Computed values

Task: estimate the DFT-r2SCAN result for PtSSe (No. 1) (remark: doubtful: it includes the strain energy of another functional's geometry).
Answer: formation enthalpy -0.4 eV per atom

Q: What does DFT-HSE06 give for Ba2AlNbO6 (Fm-3m)?
A: The calculated energy band gap is 4.5 eV.

Q: What does PET-MAD-S 1.6 (machine-learned potential) give for Cd₅HgSe₅Te (No. 8) (remark: without LO-TO splitting)?
A: The maximum zone-center phonon frequency (no LO-TO splitting) is 186 cm⁻¹.

Task: estimate the DFT-PBE result for GaAlP2 (P-4m2) (-1% biaxial strain in the (001) plane) (remark: without LO-TO splitting).
Answer: maximum zone-center phonon frequency (no LO-TO splitting) 428 cm⁻¹